Calculated properties

- Si, Al–Fe defect pair (Al$_{Si}$–Fe$_{i}$), charge 0, spin 3/2, about Cs symmetry, nucleus: Si with 3 Si at 2.35 to 2.36 Å, 1 Al at 2.49 Å and 1 Fe at 2.68 Å, 2.68 Å from the atom with the most spin: r2SCAN on HSE06 geometries (remark: the isotropic part lacks core polarization) isotropic ²⁹Si hyperfine coupling a -13.3 MHz, axial ²⁹Si hyperfine coupling b (A∥ = a + 2b) -2.52 MHz
- 4H-SiC, O atom occupying a C lattice site, 4H polytype, charge +1, spin 1/2, on the hexagonal site of C, about Cs symmetry, nucleus: Si with 4 C at 1.88 to 1.89 Å, 3.09 Å from the atom with the most spin, mean of 2 alike: HSE06 (remark: the isotropic part lacks core polarization) isotropic ²⁹Si hyperfine coupling a -30.7 MHz, axial ²⁹Si hyperfine coupling b (A∥ = a + 2b) -1.17 MHz
- beta-Si$_3$N$_4$ [#176], Ti atom occupying a Si lattice site, charge -1, spin 1/2, about Cs symmetry, nucleus: Si with 4 N at 1.67 to 1.74 Å, 3.13 Å from the atom with the most spin: PBEsol on HSE06 geometries (remark: the isotropic part lacks core polarization) isotropic ²⁹Si hyperfine coupling a -18.6 MHz, axial ²⁹Si hyperfine coupling b (A∥ = a + 2b) -1.33 MHz
- Si2N2O [Cmc21], Al on Si's site next to interstitial H, charge +1, spin 1/2, about C1 symmetry, nucleus: Si with 1 O at 1.60 Å and 3 N at 1.70 to 1.77 Å, 1.77 Å from the atom with the most spin: r2SCAN on HSE06 geometries (remark: the isotropic part lacks core polarization) isotropic ²⁹Si hyperfine coupling a 21.3 MHz, axial ²⁹Si hyperfine coupling b (A∥ = a + 2b) -0.30 MHz
- hafnon (HfSiO$_4$), oxygen divacancy (V$_{O}$–V$_{O}$), charge +1, spin 1/2, about C2v symmetry, nucleus: Si with 2 O at 1.66 Å, with the most spin: DD-PBE0 on HSE06 geometries (remark: the isotropic part lacks core polarization) isotropic ²⁹Si hyperfine coupling a 56.2 MHz, axial ²⁹Si hyperfine coupling b (A∥ = a + 2b) -39.1 MHz
- low quartz (SiO$_2$), Se atom occupying an O lattice site, charge -1, spin 1/2, about C1 symmetry, nucleus: Si with 3 O at 1.67 to 1.69 Å and 1 Se at 2.43 Å, with the most spin: PBEsol on HSE06 geometries (remark: this charge is never the stable one; the isotropic part lacks core polarization) isotropic ²⁹Si hyperfine coupling a -939 MHz, axial ²⁹Si hyperfine coupling b (A∥ = a + 2b) -31.5 MHz